| Crystal | Symmetry | System | Method | Remark | Result |
|---|---|---|---|---|---|
| dissociation of adsorbed Si₂H₆ into 2 adsorbed SiH₃ on the Si/Ti-terminated Ti₅Si₃(0001) surface | - | - | r2SCAN+rVV10//rev-vdW-DF2 | not checked against measurements; run without spin, with rev-vdW-DF2's change with spin added; the program warned about an electronic state | reaction energy with each species adsorbed separately -1.85 eV |
| hydroxylated β-Ga2O3(010), with 5.8 terminal OH and 5.8 bridging OH per nm² | - | O atom (in C4H10GaO; bonded to C and Ga, and to Ga of the surface; accepting an H bond from O) of the adsorbed product of the step O-GaEt2* + N2O → O-GaEt(OEt)* + N2 (earlier: GaEt3 binds at O-H and loses Et as C2H6), coverage 0.73 per nm² | r2SCAN+rVV10 | the product may have lower forms | length of the O–C bond 1.45 Å; length of the O–Ga bond 1.90 Å; O–Ga(surf) bond length 2.14 Å; accepted H-bond length (H···acceptor, O donor) 1.85 Å; vertical position with respect to the top non-H surface atom prior to adsorption -0.3 Å |
| baddeleyite-type hafnium(IV) oxide | - | Mg_Hf–Cuᵢ center, q = -3 | r2SCAN | - | Bader charge on a single O atom at 3.7 Å from the defect centre -1.35 e; Bader charge on a single O atom at 4.1 Å from the defect centre -1.36 e |
| bare Rh(111) | - | ordered monolayer of the carboxylic acid C3H6O2 (R-COOH → RCOO* + ½ H2, R = ethyl), 4.6 molecules per nm², 2 per cell | r2SCAN+rVV10 on rev-vdW-DF2 geometries | not checked against measurements | SAM formation energy per molecule vs the unfunctionalized surface and gas-phase precursor (negative if exothermic) -1.23 eV; Φ_bare 5.25 eV |
| gallium mononitride | - | In_Ga–V_Ga center, net spin moment: 1 μB for charge -2, 0 μB for charge -3 | HSE06 + one-dimensional multiphonon theory | such values missed their lab check badly, and real capture can be far faster | electron-capture cross section of the -2 charge state at room temperature, direct multiphonon process 7.2e-20 cm²; electron-capture cross section of the -2 charge state at 150 K, direct multiphonon process 7.8e-21 cm²; electron-capture cross section of the -2 charge state at 450 K, direct multiphonon process 2.1e-19 cm²; electron trapping coefficient at room temperature via direct multiphonon emission, trap charge state -2 prior to capture 1.9e-12 cm³/s; E_σ for electron capture near 300 K, initial charge state q = -2 0.07 eV |
| a-InGaZnO (In:Ga:Zn = 2:1:2) | - | O atom (bonded to 2 In and 2 Zn; 3.79 Å from the defect) at interstitial H (charge -1; as a hydroxyl; nearest metals In at 2.6 Å, Zn at 2.6 Å, Zn at 2.6 Å, In at 2.7 Å and In at 2.8 Å) | HSE06 on r2SCAN geometries | such values missed their lab check; a learned potential made the glass; it may ionize in a larger cell; metals trap two of the electrons, and in HSE06 such forms are almost never as stable as charge +1 | electric quadrupole coupling constant C_Q of the O-17 nucleus 1.91 MHz |
| clean TiN(100) surface | - | surface N atom (bonded to 5 Ti, and to Al of the adsorbate; level with the adsorbate-free surface's top heavy atom) beside the adsorbed product of the step AlEt3 → AlEt2* + Et*, 0.86 nm⁻² coverage | r2SCAN+rVV10 | the product may have lower forms | shortest N–Ti bond 2.11 Å; largest bonded N–Ti distance 2.24 Å; N–Al bond length to the adsorbate 1.92 Å |
| cleavage of the Si–N bond by aqueous H₂PO₄⁻ in the Si(CH₃)₃-NHSiH₃ cluster model of SiCN | - | 3 additional explicit water molecules, 1 M etchant, direct pathway without adduct formation | ωB97M-V/SMD//B3LYP-D4 | this method missed its lab check | electronic energy of the reactant complex relative to the isolated reactants -35.4 kJ mol⁻¹; electronic energy of the transition state relative to the separated reactants (Si-O forms and Si-N breaks) 20.7 kJ/mol; electronic energy of the post-reactive complex measured from the reactants at infinite separation -79.7 kJ mol⁻¹ |
| otherwise H-covered 3C-SiC(001)-2×1 | - | reaction H(g) + Cl* → HCl(g) (abstraction by a radical) at a surface Si atom, a neighbouring Si bears H, 1.52 nm² cell | r2SCAN+rVV10 | this method missed its lab check on barriers | transition-state energy relative to the adsorbed state 0.40 eV; apparent activation energy (TS relative to the separated reactants) 0.33 eV; reverse barrier height with respect to the products in their adsorbed state 0.55 eV; max(E_j − E_i) over all states i and later states j of the reaction path, including the desorbed state 0.40 eV |
| Al₂O₃ film on the GaN(0001) substrate | - | O atom (bonded to 3 Al at 1.81 to 1.97 Å; 1.6 Å from the defect's centre; 3.4 Å into the amorphous Al2O3 from the interface at the N face (000-1) of GaN) at interstitial H (charge +1; 2.1 Å into the amorphous Al2O3 from the interface at the N face (000-1) of GaN) in a stack | PBEsol ΔSCF on HSE06 geometries | atoms' shifts narrowly missed their lab check; one small model of the interface; the glass has partly ordered; includes a wider rearrangement of the stack | O 1s core-level shift relative to the same atom in the defect-free structure 1.07 eV; initial-state O 1s binding energy shift relative to the same atom in the defect-free structure 1.34 eV; contribution of final-state screening to the oxygen 1s XPS shift compared with the same atom without the defect -0.27 eV |
| reaction Ti(N(CH3)2)2Cl2* → Ti(CH3NCH2)(N(CH3)2)Cl2* + H* on Al-terminated γ-TiAl(110) precovered with 3.7 CH3CH(CH2)CH3 per nm² | - | slab cell with a surface area of 1.37 nm² | optB88-vdW//rev-vdW-DF2 | the same calculation in rev-vdW-DF2 missed its lab check on clean surfaces' barriers; the surface itself rearranges; the barrier may be too high, as the path starts above the reactants' lowest state; the layer rearranges into a higher form than its reference, and a lower one may exist; may include a further rebuilding of the surface | intrinsic activation energy of the surface step, from the adsorbed reactant 1.95 eV |
| bilayer of GaSe-type Ga2SSe (Se-Ga-Ga-S from the bottom) on ZrS2 in AbC BaaB stacking | - | sites labeled bottom to top, uppercase for anions and lowercase for cations, strained to the same lattice parameter | optB86b-vdW | not checked against measurements; sensitive to the choice of valence shells | energy relative to AbC AccA stacking 16.59 meV per unit cell; vdW gap d_vdW (atomic plane to atomic plane) 3.157 Å |
| glassy In₂O₃ | - | O atom (bonded to 4 In; 2.75 Å from the defect) at interstitial H (charge -1; as a hydroxyl; nearest metals In at 2.3 Å, In at 2.6 Å, In at 2.7 Å, In at 2.9 Å and In at 3.0 Å) | HSE06 on r2SCAN geometries | such values missed their lab check; a learned potential made the glass; metals trap two of the electrons, and in HSE06 such forms are almost never as stable as charge +1; includes a lasting rearrangement of the glass | electric quadrupole coupling constant C_Q of the O-17 nucleus -2.16 MHz |
| bare Ge(100) slab with p(2×2) dimer buckling | - | C atom (in C4H10AlO; bonded to H, O and 2 C) of the adsorbed product of the step AlMe2(OiPr) → AlMe(OiPr)* + Me*, 0.78 nm⁻² coverage | HSE06 ΔSCF on r2SCAN+rVV10 geometries | its lab check passed, but had no case like this; the product may have lower forms; less sure, as electrons probably drifted into a level that the hole pulls down | binding energy E_b of the carbon 1s level with respect to the vacuum level of the surface without adsorbates (calibrated to one measured line) 291.78 eV |
| ZB ZnS(110) at a coverage of 1 H₂S per top-layer Zn (2/3 as H₂S*, 1/3 as SH* + H*) | - | band of the less bonded S-H stretch of hydrogen-bonded SH2 bonded to Zn (one mode per cell) at the reacting site before the step S-H* + HfCl4 → S-HfCl3* + HCl, 1.2 nm² per periodic cell | PBEsol | not checked against measurements | surface-normal component of the infrared intensity per cell 4.8 km/mol |
| substitutional La on an Al site near the amorphous Al₂O₃/amorphous InGa₃Zn₂O₈ interface | - | interface 1, depth 0.4 Å into a-InGa₃Zn₂O₈, 5 oxygen neighbors | HISS | one site in one model; includes a wider rearrangement of the stack; involves a charge at which the stack's own anions bond to each other; not converged with the cell's size | +2/0 trap level above the valence band edge of amorphous InGa₃Zn₂O₈ 2.31 eV |
| C substituting for O, with extra H, close to the interface of amorphous Al₂O₃ with bixbyite-type In₂O₃(001) | - | located in bixbyite-type In₂O₃ at a distance of 6.2 Å from interface 1 | HSE06 | one site in one model; this method missed its lab check | C1̄3 isotropic hyperfine constant (A_iso) on the maximum-spin atom, charge state 0 56.1 MHz |
| bixbyite yttrium sesquioxide | - | Cl_O, defect charge 0, electron spin 1/2, point symmetry ~C1 | PBEsol on HSE06 geometries | - | N↑ − N↓ summed over all Cl atoms 0.01 electrons; N↑ − N↓ summed over all O atoms 0.35 electrons; N↑ − N↓ summed over all Y atoms 0.64 electrons |
| SiH₂I₂* dissociation into SiHI₂* and H* on the Si-terminated (112) surface of tetragonal MoSi₂ with 5.6 preadsorbed I atoms per nm² | - | slab cell with a surface area of 1.24 nm² | r2SCAN+rVV10//rev-vdW-DF2 | the same calculation in rev-vdW-DF2 missed its lab check on clean surfaces' barriers; the barrier may be far too high, as the path may not begin at the reactant's lowest pose; the surface itself rearranges; the layer rearranges into a higher form than its reference, and a lower one may exist; the search may have missed a lower arrangement of the layer | energy of the activated complex relative to the reactant in the gas phase 0.93 eV |
| zinc blende AlN with Ca on 16.7% of the cation sites and Ge on 16.7% of the cation sites | - | stress-free, one quasi-random Al32Ca8Ge8N48 cell | PBEsol | not checked against measurements | relative energy with respect to the wurtzite phase 49.2 meV per formula unit |
| amorphous Si3N4 with 4.3 NH2 and 4.3 NH per nm² | - | etch step (*N)2(*NH)SiF + HF(g) + NH3(g) → (*N)(*NH)SiF2 + *NH + NH3(g) (HF breaking the Si-N back bond (to *N), with NH3 as the proton's relay), at the Si that starts bonded to F at 1.61, N at 1.70, N at 1.78 and N at 1.82 Å, whose 1.78 Å bond breaks, 1.16 nm² cell | r2SCAN+rVV10 | one patch of a glass that a learned potential made; one site of one small amorphous model; the surface is metastable, as it has a lower form | pre-reaction highest occupied energy level of the slab with respect to vacuum -4.74 eV; lowest unoccupied level of the slab relative to the vacuum level before reaction -0.89 eV |
| rutile tin(IV) oxide | P4₂/mnm | Cu_Sn, charge 0, spin 3/2, about C2v symmetry, nucleus: O with 1 Cu at 2.01 Å and 2 Sn at 2.05 Å, 2.01 Å from the atom with the most spin, mean of 4 alike | PBEsol on HSE06 geometries | the ground state is unsure | ¹⁷O Fermi contact term -18.3 MHz; electron–nuclear dipolar coupling constant T for ¹⁷O (A∥ = A_iso + 2T) -6.70 MHz; ¹⁷O NQCC 6.32 MHz; spin density integrated over the atom's Voronoi cell 0.210 electrons |
| gas-phase protolysis SiH3N(CH3)2 + CH3C(O)OH → SiH2(N(CH3)2)(OC(CH3)(O)) + H2 | - | - | transition-state theory with Eckart tunneling on r2SCAN-D4//ωB97X-D3(BJ) | the same calculation in ωB97M-V missed its lab check on rates | log10 of the bimolecular rate constant in cm³/(molecule·s) at 100 °C (high-pressure limit) -23.3; log10 of the bimolecular rate constant in cm³/(molecule·s) at 200 °C (high-pressure limit) -21.7; log10 of the bimolecular rate constant in cm³/(molecule·s) at 300 °C (high-pressure limit) -20.7; log10 of the bimolecular rate constant in cm³/(molecule·s) at 400 °C (high-pressure limit) -19.9 |
| hexagonal niobium diboride | P6/mmm | vanadium interstitial | PBEsol on r2SCAN geometries | not checked against measurements; it pushes an atom of B off its site | dissolution energy of V, referenced to bulk V 8.14 eV |